First-principles data

We ran GGA-PBE on FeIrPtNi [P2/m] (remark: not the ground state) and found that its net magnetization is 1.03 μB/atom. When a 2D form of MgFeClBr<sub>3</sub> (+1% uniaxial strain in its plane, at right angles to a shortest lattice vector) is calculated with HSEsol, the net magnetization is 0.67 μB/atom.